{"formula": "diamond (001) covered by NbC", "xc": "r²SCAN", "interfacial energy per unit area (γ_int) [J/m2]": 4.98}